Simulation summary

When Rb2PdH6 (space group No. 225) (-0.5% biaxial strain parallel to (001)) is calculated with PET-OMat-S+D3(BJ) (machine-learned potential), the energy relative to the unstrained structure is 0.065 meV atom⁻¹ and the mean in-plane stress (negative in compression) is -0.132 GPa.

We ran HSE06 hybrid DFT on InTaO4 (space group Cmcm) and found that its maximum first-shell bond length around tantalum is 1.899 Å.

We ran DFT (PBEsol) on Pb3GeSe4 (space group No. 139) and found that its average volume per atom is 27 Å³/atom.

Experiment gives unstrained CrPt (CuAu (L1_0) type, P4/mmm) an ordered moment of 2.24 μB (for Cr, 298 K, neutron diffraction). We ran WC on CrPt (space group No. 51) (-3% biaxial strain parallel to (001)) and found that its density of states N(E) averaged over approximately EF ± 0.4 eV is 0.925 states/eV per atom and its largest single-site spin moment (m_max) is 1.835 Bohr magnetons.